Experiment gives bulk W0.5Mo0.5S2 (alloy, P63/mmc) a smallest direct gap of 1.86 eV (300 K, A exciton transition energy, exciton binding not added).
Task: estimate the rev-vdW-DF2 result for an atomically thin sheet of ordered W₀.₅Mo₀.₅S₂ [Pc, no. 7] (1L).
Answer: calculated E_g (direct) 1.802 eV

Task: estimate the DFT-r2SCAN result for CoCuLuAs₂ [F222, no. 22].
Answer: electronic DOS in a window of about ±0.4 eV centered on the Fermi energy 0.473 states/eV per atom